Computed values

Q: What does r²SCAN0 give for cubic LuGaF6 [Fm-3m]?
A: The theoretical electronic band gap is 10.25 eV.

Q: What does r2SCAN give for tetragonal ZrFeSiH [P4/mmm]?
A: The ρ is 5.95 g/cc, the cohesive energy of the solid is 4.92 eV/atom and the density of states at the Fermi level is 0.255 per eV per atom.